1. monoclinic nickel tungsten oxide: the spin-polarised Bethe-Salpeter equation (on G0W0's levels from HSE06) lowest ligand-field (d→d) transition energy in the Bethe-Salpeter approach 0.79 eV
2. LiNiC3O6 (P-31m): the spin-polarised Bethe-Salpeter equation (on G0W0's levels from HSE06) lowest ligand-field (d→d) transition energy in the Bethe-Salpeter approach 1.20 eV
3. Ni2GeO4 (Fd-3m): the spin-polarised Bethe-Salpeter equation (on G0W0's levels from HSE06) lowest ligand-field (d→d) transition energy in the Bethe-Salpeter approach 0.94 eV
4. HgCr2O4 (Fd-3m): the spin-polarised Bethe-Salpeter equation (on G0W0's levels from HSE06) lowest ligand-field (d→d) transition energy in the Bethe-Salpeter approach 2.07 eV